Computed values

| Compound | Space group | Method | Result |
|---|---|---|---|
| Bi2NbZr6 | P-62m, No. 189 | r²SCAN | per-atom electron population of the occupied Bi(6p) states 3.6; mean energy of the filled bismuth 6p states measured from the Fermi level -3.50 eV |
| Zr4AuC2Bi | P-6m2, No. 187 | r²SCAN | per-atom electron population of the occupied Zr(4d) states 3.0; mean energy of the filled zirconium 4d states measured from the Fermi level -2.79 eV; per-atom electron population of the occupied Au(5d) states 9.6; mean energy of the filled gold 5d states measured from the Fermi level -4.83 eV; per-atom electron population of the occupied C(2p) states 3.3; mean energy of the filled carbon 2p states measured from the Fermi level -3.37 eV |
| Ga5PdY3 | P-62m, No. 189 | r²SCAN | per-atom electron population of the occupied Y(4d) states 2.1; mean energy of the filled yttrium 4d states measured from the Fermi level -2.40 eV; per-atom electron population of the occupied Pd(4d) states 9.2; mean energy of the filled palladium 4d states measured from the Fermi level -3.79 eV; per-atom electron population of the occupied Ga(4s) states 1.0; mean energy of the filled gallium 4s states measured from the Fermi level -6.86 eV |
| Ba7GaB6O18 | R-3, No. 148 | r²SCAN | per-atom electron population of the occupied B(2p) states 1.1; mean energy of the filled boron 2p states measured from the Fermi level -3.86 eV; per-atom electron population of the occupied O(2p) states 5.1; mean energy of the filled oxygen 2p states measured from the Fermi level -2.33 eV |